A pair made of a substitutional Bi dopant and a substitutional N dopant (BiGe–NGe) in germanium-I (0 charge state, lattice parameters fixed at experimental values) was studied in r²SCAN, where its average Bader charge of 3 Ge atoms 2.5 Å from the defect center equals 0.48 e, its average Bader charge of 3 Ge atoms 3.6 Å from the defect center equals -0.05 e, its average Bader charge of 6 Ge atoms 3.9 Å from the defect center equals -0.01 e and its average Bader charge of 3 Ge atoms 4.6 Å from the defect center equals -0.01 e.